Formula	System	Theory	WBO for the Si–phenolic O bond of the ligand	WBI(Si–O_oxo)	WBI_min(Si–OH)	max. WBI(Si–OH)
monoanion [SiO(C₆H₅O)(OH)₂]⁻ in water solution	tetrahedral, singlet, ligand bound by 1 phenolic O; ligand, in any protonation state: phenolate	ωB97M-V/SMD//B3LYP-D4 with no outer waters	0.60	1.12	0.68	0.69